DFT results

Crystal & Space group & Case & Method & Result \\
\hline
Ni2Ga2Al & P-3m1 & - & DFT (LDA) & average DOS within approximately ±0.2 eV of the Fermi level 0.270 states/eV per atom \\
(110) LaYCu2 surface & Fm-3m & d_slab = 5.0 Å & DFT-HSE06 & average DOS within approximately ±0.2 eV of the Fermi level 0.814 states/eV per atom \\
Co2Pt7 & Fmmm & - & SOGGA & average DOS within approximately ±0.2 eV of the Fermi level 1.084 states/eV per atom; spin polarization ratio near the Fermi energy -38.08 %; highest spin moment of any atom 2.067 Bohr magnetons \\
W3Al8 & - & (100) film, about 13 Å thick ({320} on the underlying tetragonal axes), with Co for the outermost Al & DFT-PBEsol & average DOS within approximately ±0.2 eV of the Fermi level 0.511 states/eV per atom; spin polarization ratio near the Fermi energy -23.02 %; highest spin moment of any atom 0.950 Bohr magnetons \\
HfPdNi & I4mm & - & DFT-PBEsol & average DOS within approximately ±0.2 eV of the Fermi level 0.697 states/eV per atom; mean magnitude of the group velocity on the Fermi surface 3.601 10⁵ m/s \\
(11-20) RhNiSi4 surface & R-3m & d_slab = 5.8 Å & DFT-r2SCAN & average DOS within approximately ±0.2 eV of the Fermi level 0.463 states/eV per atom \\
(110) TiRuRhAl surface & F-43m & d_slab = 4.3 Å & DFT-PBEsol & average DOS within approximately ±0.2 eV of the Fermi level 0.716 states/eV per atom \\
TiBi4 & C2/c & - & r2SCAN-L & average DOS within approximately ±0.2 eV of the Fermi level 0.671 states/eV per atom \\
(100) Pd6CuZn2 surface & Fmmm & d_slab = 6.0 Å & vdW-DF-cx & average DOS within approximately ±0.2 eV of the Fermi level 0.663 states/eV per atom \\
Hf3TaNi2 & Fmm2 & - & r2SCAN+rVV10 & average DOS within approximately ±0.2 eV of the Fermi level 0.816 states/eV per atom \\
FeRhS4 & P21/c & (010) surface, 5.5 Å film & DFT-PBEsol & average DOS within approximately ±0.2 eV of the Fermi level 0.602 states/eV per atom \\
Pd7AlGe2 & I4/mmm & - & optPBE-vdW & average DOS within approximately ±0.2 eV of the Fermi level 0.299 states/eV per atom \\